First-principles data

## slab of Si(110) whose top-layer atoms are each capped with one H, etch step (*Si)(*SiH)2Si(OH) + HF(g) → (*Si)(*SiH)SiF(OH) + *SiH2 (HF breaking the Si-Si chain bond), 1.25 nm² surface cell
r²SCAN+rVV10 results
out-of-plane dipole change per cell at the transition state (relative to the surface before reaction, positive outwards): -0.03 e Å
Hirshfeld partial charge on the reacting fluorine in the transition state: -0.21 e
Hirshfeld partial charge on the reacting hydrogen in the transition state: 0.02 e
change Δp in the outward component of the cell's electric dipole moment from the starting surface to the final state with products adsorbed: 0.04 e Å

## SiO$_{2}$(101) (α-cristobalite, 4.9 F/nm²), etch step (*O)3SiF + HF(g) + H2O(g) → (*O)2SiF2 + *OH + H2O(g) (HF breaking the Si-O back bond, with H2O as the proton's relay), 1.63 nm² surface cell
r²SCAN+rVV10 results
dipole moment change Δμ$_{z}$ per cell (z pointing out of the surface, after minus before the step, any volatile product removed): 0.17 e Å

## Si0.5Ge0.5(100)-(2×1), with one H on each dimer atom, etch step (*GeH)(*Si)2SiH + H2O(g) → (*Si)2SiH(OH) + *GeH2 (H2O breaking the Si-Ge dimer bond), at the Si that starts bonded to H at 1.49, Si at 2.35, Si at 2.36 and Ge at 2.46 Å, whose 2.46 Å bond breaks, 1.22 nm² cell
r²SCAN+rVV10 results
remark: one random arrangement of the alloy
out-of-plane dipole change per cell at the transition state (relative to the surface before reaction, positive outwards): 0.37 e Å
Hirshfeld partial charge on the reacting germanium in the transition state: -0.03 e
Hirshfeld partial charge on the reacting silicon in the transition state: 0.14 e
Hirshfeld partial charge on the reacting oxygen in the transition state: -0.14 e
Hirshfeld partial charge on the reacting hydrogen in the transition state: 0.14 e
change Δp in the outward component of the cell's electric dipole moment from the starting surface to the final state with products adsorbed: 0.06 e Å

## β-Si$_{3}$N$_{4}$(0001) with a mixed termination of 6.0 OH nm⁻² and 6.0 NH nm⁻², etch step (*N)2(*NH)SiF + HF(g) → (*N)2SiF2···*NH2 (HF adding across the Si-N back bond (to *NH), with a neighbouring group of the surface as the proton's relay), 1.50 nm² surface cell
r²SCAN+rVV10 results
remark: the surface is metastable, as it has a lower form
change Δp in the outward component of the cell's electric dipole moment from the starting surface to the final state with products adsorbed: 0.31 e Å